Calculated properties

BaZnSi in No. 194, (11$\bar{2}$0) facet, t$_{film}$ = 4.3 Å / PBEsol / valence band maximum below the vacuum level 2.8 eV
Ta$_{2}$RuAl$_{3}$ in No. 194 / r2SCAN+SOC / electronic DOS in a window of about ±0.4 eV centered on the Fermi energy 0.594 states/eV per atom